A (100) slab of barium calcium antimonide (BaCaSb) (P4/nmm, No. 129) (film thickness 4.9 Å) was studied in r²SCAN, where its electronic density of states near the Fermi level (within about 0.2 eV) equals 1.439 states/eV per atom.
A (001) slab of uranium technetium carbide (UTcC2) (Pnma, No. 62) (film thickness 16.4 Å) was studied in optPBE-vdW, where its E_vac − EF equals 4.82 eV.
Within r²SCAN+D3(BJ), a 2D slab of CuClI (C2/m, No. 12) (N = 2 layers) (remark: doubtful) is found to have an E_vac − EF of 5.85 eV.
Within GGA-PBEsol, ordered CsTiTe0.5Se1.5 (P1, No. 1) (remark: doubtful: the gap is so narrow that the bands may be inverted) is found to have a hole effective mass mh* harmonically averaged over directions of 2.852 m0.
Within r²SCAN, Ta4Nb2Al7 intermetallic (R3m, No. 160) is found to have an average volume per atom of 16.1 Å3/atom.
A (0001) slab of ZrCu3 intermetallic (P6_3/mmc, No. 194) (film thickness 4.2 Å) was studied in HISS, where its theoretical energy band gap equals 0.00 eV.
Within GGA-PBEsol, cobalt palladium hafnium germanide (CoPd5HfGe4) (Amm2, No. 38) (remark: doubtful: the cell and its end members may not have kept one structure) is found to have an energy of mixing ΔE_mix (reference states: Co6HfGe4 and Pd6HfGe4, both in space group P-6m2) of 10.60 meV atom⁻¹.
Within GGA-PBEsol, a (001) slab of scandium iron phosphide (ScFe4P2) (P4_2/mnm, No. 136) (film thickness 3.5 Å) is found to have an E_vac − EF of 4.45 eV.
A sheet of W2S2SeTe (Cm) (2 layers) was studied in LDA, where its effective mass of electrons equals 0.45 m0.
Te on the Hg site in cinnabar (HgS) (P3_221, No. 154) (1 of 12 replaced) was studied in r²SCAN+D3(BJ), where its a-axis length equals 4.063 Å, its lattice constant c equals 9.718 Å, its average nearest-neighbor distance at the 2-coordinate dopant site equals 2.611 Å and its relative change in mean atomic volume equals -0.277 %.
LaAu2In intermetallic (P6_3/mmc, No. 194) was studied in BEEF-vdW, where its electronic density of states near the Fermi level (within about 0.2 eV) equals 0.671 states/eV per atom.
Within TM, a (110) slab of molybdenum manganese iridium silicide (MoMnIrSi) (F-43m, No. 216) (film thickness 4.2 Å) (remark: doubtful) is found to have a theoretical energy band gap of 0.00 eV.
Within HSE, V2WSi3Ge3 (C2, No. 5) is found to have an E_form of -0.25 eV atom⁻¹.
A neutral O monovacancy (site 4 of 4) in potassium lanthanum tantalum oxide (KLa2TaO6) (C2/m, No. 12) (40-atom supercell, referenced to the pure elements) was studied in HSE (remark: doubtful: it includes the strain energy of another functional's geometry), where its formation energy equals 6.17 eV.
A (11-20)-cut slab of ordered ZrZnGa0.5Al0.5 (~8 Å thick, outermost Al replaced by Mg) was studied in GGA-PBEsol, where its E_vac − EF equals 4.30 eV.
Within TASK, C on the N site (site 2 of 3) in α-P3N5 (C2/c, No. 15) (1 of 20 replaced) is found to have a theoretical widest DOS gap near the Fermi level EF of 2.810 eV and a theoretical ε(lowest unoccupied) − ε(highest occupied) of 1.558 eV. In experiments on P3N5 (amorphous), the optical gap is 5.1 eV (film, approximate value).
B on the Zn site (site 2 of 4) in ordered ZnS0.75Se0.25 (Pmc2_1, No. 26) (1 of 16 replaced) was studied in GGA-PBEsol (remark: doubtful: the moment doesn't fit the electron count, so bands are partly filled on this k-mesh), where its total magnetization of the cell equals 0.630 Bohr magnetons and its largest on-site spin moment equals 0.098 Bohr magnetons.
W on the Nb site in a sheet of niobium bromide (Nb3Br8) (1 of 9 replaced) was studied in GGA-PBEsol (remark: doubtful: the average over energy may be far from the value at the Fermi level itself, and can even change the other way), where its electronic density of states near the Fermi level (within about 0.4 eV) equals 0.235 states/eV per atom.
Within TM, Cu substituting for Pt in TaMoRu3Pt3 (P-6m2) (1 in 9) is found to have an electronic density of states near the Fermi level (within about 0.4 eV) of 0.623 states/eV per atom.
Within r²SCAN+D3(BJ)+SOC, a (11-20) slab of iridium boride (IrB3) (P-6m2, No. 187) (film thickness 4.4 Å) is found to have an E_vac − EF of 5.35 eV.
The (010) surface of ZnSiO3 (Pnc2) (14.4 Å film) was studied in r²SCAN, where its ionization potential (IP) equals 7.01 eV.
Within r²SCAN+D4, a (10-11) slab of RaSb2O6 (P-31m, No. 162) (film thickness 11.0 Å) is found to have a specific surface energy of 0.93 J m-2.
A (11-20) slab of hafnium palladium phosphide (Hf2PdP2) (P6_3/mmc, No. 194) (film thickness 7.8 Å) was studied in r²SCAN, where its average nearest-neighbor distance equals 2.466 Å, its slab thickness d between the centres of the outermost atoms equals 7.255 Å and its separation of the closest pair of atoms equals 2.273 Å.
Within MS1, a (11-20) slab of rubidium tin indium chloride (RbSnInCl6) (P312, No. 149) (film thickness 7.0 Å) is found to have an electron affinity χ of 3.07 eV.